* α-quartz silica (space group P3221, trigonal), F incorporated on the O sublattice adjacent to As incorporated on the Si sublattice, charge -2: DFT (r2SCAN) (remark: such values missed their lab check) initial-state O 1s binding-energy shift from the perfect crystal (one atom 3.8 Å from the defect's centre, the 2nd highest in value of 3 sorts there) -1.94 eV, initial-state O 1s binding-energy shift from the perfect crystal (one atom 3.8 Å from the defect's centre, the highest in value of 3 sorts there) -1.18 eV, initial-state O 1s binding-energy shift from the perfect crystal (one atom 4.0 Å from the defect's centre) -2.23 eV, initial-state O 1s binding-energy shift from the perfect crystal (one atom 4.5 Å from the defect's centre) -2.38 eV, initial-state O 1s binding-energy shift from the perfect crystal (one atom 4.6 Å from the defect's centre) -1.91 eV, initial-state O 1s binding-energy shift from the perfect crystal (one atom 5.7 Å from the defect's centre) -2.30 eV
* monoclinic hafnium oxide, Si incorporated on the Hf sublattice adjacent to Mg incorporated on the Hf sublattice, charge -2: DFT (r2SCAN) (remark: such values missed their lab check) initial-state O 1s binding-energy shift from the perfect crystal (one atom 1.0 Å from the defect's centre) -0.38 eV, initial-state O 1s binding-energy shift from the perfect crystal (one atom 1.7 Å from the defect's centre) -0.49 eV, initial-state O 1s binding-energy shift from the perfect crystal (one atom 2.5 Å from the defect's centre, the lower in value of 2 sorts there) -0.80 eV, initial-state O 1s binding-energy shift from the perfect crystal (one atom 2.5 Å from the defect's centre, the higher in value of 2 sorts there) 0.21 eV, initial-state O 1s binding-energy shift from the perfect crystal (one atom 2.7 Å from the defect's centre) -0.98 eV, initial-state O 1s binding-energy shift from the perfect crystal (one atom 2.8 Å from the defect's centre) -0.85 eV